* HfRh3 (Pm-3m): MS2 longitudinal wave velocity v_l 5.64 km s⁻¹, shear-wave speed 3.18 km s⁻¹, characteristic Debye temperature Θ 427 K; vs observed: Debye temperature 400 K (calorimetric, annealed 3 h at 1700 C)
* monoclinic Cu2GeS3 (Cc): r2SCAN+D4 longitudinal wave velocity v_l 5.45 km s⁻¹, shear-wave speed 2.86 km s⁻¹, characteristic Debye temperature Θ 360 K; vs observed: longitudinal speed of sound 5.66 km/s (298 K, ultrasonic), Debye temperature 254 K (300 K)
* orthorhombic CuTe: optB86b-vdW longitudinal wave velocity v_l 2.76 km s⁻¹, shear-wave speed 1.57 km s⁻¹, characteristic Debye temperature Θ 180 K
* fluorite-type LuH2: PBE+D3 longitudinal wave velocity v_l 4.32 km s⁻¹, shear-wave speed 2.54 km s⁻¹, characteristic Debye temperature Θ 383 K; vs observed: Debye temperature 361 K